Simulation summary

Formula & Symmetry & System & Theory & Result \\
\hline
CuPdPtSn & No. 119 & - & LDA (VWN) & density of states within about 0.2 eV of the Fermi energy 0.356 states/eV per atom; mean carrier speed at the Fermi energy 7.536 10⁵ m/s \\
GeNi2PY & No. 107 & lattice parameters set to YRu2GeP values & AM05 & density of states within about 0.2 eV of the Fermi energy 0.461 states/eV per atom \\
Cu3Ni & P63/mmc & - & r2SCAN & density of states within about 0.2 eV of the Fermi energy 0.456 states/eV per atom \\
VMoSi2 & Pmm2 & on the lattice of TiMoSi2 & MS1 & density of states within about 0.2 eV of the Fermi energy 0.719 states/eV per atom; mean carrier speed at the Fermi energy 4.226 10⁵ m/s \\